Formula	System	Method	Remark	Intrinsic coercive field for forward switching, from the steepest slope of the energy path [MV/cm]	Intrinsic switching field from the maximum slope of the energy path, backward [MV/cm]
polar orthorhombic (Pca21) HfO2 with Ca on 6.25% of the cation sites and compensating vacancies on 3.12% of the O sites	(001) film at 0% biaxial strain, one quasi-random Hf30Ca2O62 cell, uniform polarization reversal through the tetragonal structure	GGA-PBEsol	the same calculation in r2SCAN+rVV10 missed its lab check; the tetragonal structure is distorted; real films switch at far lower fields	15.4	10.4